First-principles data

Ta2WMo2 (I4mm), -0.75% biaxial strain in the (001) plane | PBE | average volume per atom 16.4 Å3/atom
InScZnO4 (R3m), under uniaxial strain of -3% in the [1-100] direction | MACE-MPA-0+D3(BJ) (machine-learned potential) | average volume per atom 12.7 Å3/atom